Ca2Pd3AuAs4 [P-4m2] was studied in r²SCAN, where its unscreened Drude plasma energy equals 3.95 eV, its minimum unscreened plasma energy over polarizations equals 3.01 eV, its first (lowest) plasmon energy equals 14.77 eV, its −Re(ε)/Im(ε) at a wavelength of 633 nm equals 0.70, its solar absorptivity of the opaque material equals 41 % and its daylight transmission at 10 nm thickness equals 47 %.
CoNi8Ir2 [C2/m] was studied in r²SCAN, where its N(E_F) equals 1.01 per eV per atom.